According to rev-vdW-DF2, Ca3PtI4 (space group P-3m1, trigonal) (remark: the crystal is unstable) has a reaction energy for release of solid iodine of 1.38 eV per I atom.
At the r2SCAN level, HgCl (space group I4/mmm) shows a theoretical min. direct gap of 3.50 eV.
According to r²SCAN+D4, CuTaTe3 (space group Pnma, orthorhombic) has an atomic volume of 26.4 Å³ per atom.
According to r2SCAN, FeCoRhSi (space group F-43m, cubic) has a ρ of 8.39 g/cc, a ΔE vs. competing phases of 107 meV per atom, a cohesive energy of 5.31 eV atom⁻¹ and a DOS at EF of 0.66 per eV per atom.
According to r²SCAN+rVV10, Ba2Lu6S11 (space group C2/m, monoclinic) has a ΔEf of -2.40 eV atom⁻¹.
At the r2SCAN level, Na2PtH4 (space group I4/mmm, tetragonal) shows a ρ of 4.53 g/cc, a ΔE vs. competing phases of -31 meV per atom and a cohesive energy of 2.90 eV atom⁻¹.
At the PBEsol level, CaCu2O4 (space group I4_1/a, tetragonal) shows a theoretical band gap of 0.68 eV.
According to r2SCAN, Ti2TaZnC2 (space group P6_3/mmc, hexagonal) has a ρ of 7.86 g/cc, a ΔE vs. competing phases of 31 meV per atom and a DOS at EF of 0.44 per eV per atom.